Simulation summary

TiO2 (titania) in No. 152 / WC (remark: doubtful: it includes the strain energy of another functional's geometry) / formation enthalpy -2.98 eV/atom [lab value: TiO2 (rutile, P42/mnm): formation enthalpy -944 kJ/mol (298 K)]
Al2GaB3N3P3 in No. 157 / DFT-PBE / formation enthalpy -0.64 eV/atom
TiSnS2Se2 in C2/m / DFT-r2SCAN (remark: doubtful: it includes the strain energy of another functional's geometry) / formation enthalpy -0.84 eV/atom
SiGe2N4 in Imma / r2SCAN+D3(BJ) (remark: doubtful: it includes the strain energy of another functional's geometry) / formation enthalpy -0.53 eV/atom
SnSi6C7 in No. 160 / DFT-PBE (remark: doubtful: it includes the strain energy of another functional's geometry) / formation enthalpy -0.03 eV/atom
In6As2SbP3 in No. 8 / DFT-PBE / formation enthalpy 0.02 eV/atom
Ca6AuMg in No. 12 / DFT-PBEsol (remark: doubtful: it includes the strain energy of another functional's geometry) / formation enthalpy -0.15 eV/atom
In6AlGaP8 in No. 6 / PBE+D4 (remark: doubtful: it includes the strain energy of another functional's geometry) / formation enthalpy -0.23 eV/atom
AgCu2Al3 in No. 10 / PET-OMAD-S (machine-learned potential) / formation enthalpy -0.12 eV/atom
LaTe3 (lanthanum tritelluride) in No. 63 / PBE+D3(BJ) / formation enthalpy -1.11 eV/atom
Cs2PbSnBr3Cl3 in Cmmm / PET-OMAD-S (machine-learned potential) / formation enthalpy -1.44 eV/atom
MgOsO3 in No. 167 / DFT-PBE / formation enthalpy -1.48 eV/atom
LaVN2F2 in Imma / DFT-PBEsol / formation enthalpy -2.07 eV/atom
CdInAlO4 in No. 160 / DFT-PBE / formation enthalpy -1.87 eV/atom
In4B4N4As3P in P3m1 / DFT-PBEsol / formation enthalpy -0.12 eV/atom
ZrTe5 (zirconium pentatelluride) in No. 63 / DFT-r2SCAN (remark: doubtful: it includes the strain energy of another functional's geometry) / formation enthalpy -0.58 eV/atom